Q: What does r2SCAN+rVV10 with HSE06 band edges give for orthorhombic PbO(100) on tetragonal MgF2(101)?
A: The valence offset (film less substrate) is 4.73 eV and the conduction offset (film less substrate) is -2.00 eV.

Task: estimate the r2SCAN+rVV10 with HSE06 band edges result for trigonal BeF2(10-10) on cubic BeSe(110).
Answer: valence offset (film less substrate) -5.91 eV and conduction offset (film less substrate) 1.82 eV